DFT results

triclinic SnAg2AsSe4 in P1, no. 1, neutral Se vacancy (next to 3 Ag, 1 As and 2 Sn), 32 atoms per supercell by optB88-vdW => average DOS within approximately ±0.4 eV of the Fermi level 0.287 states/eV per atom
BiSrSe2F, two-dimensional crystal by optPBE-vdW => EA 4.59 eV
monoclinic LaTeO4F in C2/m, no. 12 by SG4 => average high-frequency dielectric constant 3.030, directionally averaged long-wavelength refractive index 1.741
Zr4Pt4Si3Ge in Pm by r2SCAN => density 10.88 g/cm³, mean distance to the closest neighbouring atom 2.581 Å, lattice parameter a 6.650 Å, unit cell dimension b 3.930 Å, c lattice constant 7.603 Å, conventional unit cell angle β 90.39 deg
(11-20) rhombohedral CdCN2 surface in R-3m, no. 166, film 12.3 angstroms in thickness by HSE06 => mean distance to the closest neighbouring atom 1.493 Å, vertical distance between the film's topmost and bottommost nuclei 10.68 Å, separation of the closest pair of atoms 1.220 Å
(010) orthorhombic Zn6Ca5Sr surface in Cmmm, no. 65, film 7.8 angstroms in thickness by PBEsol => work function 3.18 eV
Y3AlSe2, (001) film, about 13 Å thick (on the ordered crystal's own axes), with Sc for the outermost Y by PBEsol => mean distance to the closest neighbouring atom 2.787 Å, vertical height h between the lowest and highest atoms 10.57 Å, nearest-neighbour distance from a substitution site to the rest of the slab 2.704 Å
Zn3V2O8 in Cmce, Sn substituting for V, 1 in 4 by r2SCAN => substitutional energy 5.81 eV
TiNb4C4 in I4/m, B substituting for C, 1 in 16 by vdW-DF3-opt1 => average DOS within approximately ±0.4 eV of the Fermi level 0.422 states/eV per atom
Ta2WO6 in C2/m by r2SCAN => atomic volume 11.2 Å^3/atom
monoclinic Sn3HfS6Se2 in C2/m, no. 12, P atom occupying a S lattice site (next to 3 Sn), 1 of 12 replaced by PBEsol => calculated HOMO-LUMO energy gap ΔEHL 0.000 eV
(100) tetragonal MoNb7 surface in I4/mmm, no. 139, film 9.2 angstroms in thickness by HSE06 => average DOS within approximately ±0.2 eV of the Fermi level 0.901 states/eV per atom
TlCdBr3 in Pnma, (010) surface, 8.2 Å film by PBEsol (remark: doubtful: a label or description may not fit the structure that was computed) => valence band maximum below the vacuum level 6.58 eV
trigonal InSbSSe2 in P3m1, no. 156, two-dimensional crystal, 2 monolayers by HSEsol (remark: doubtful) => EA 4.38 eV
chalcopyrite CdGeP2 in I-42d, Na substituting for Cd, 1 in 10 by r2SCAN+D3(BJ) => substitutional energy 1.01 eV
tetragonal CuAg2PTe4 in I-4, no. 82, Pd atom occupying an Ag lattice site (site 2 of 2), 1 of 8 replaced by r2SCAN => lattice parameter a 6.305 Å, c lattice constant 11.43 Å, avg. dopant–NN distance (4 neighbors) 2.671 Å, volume change per atom -1.141 %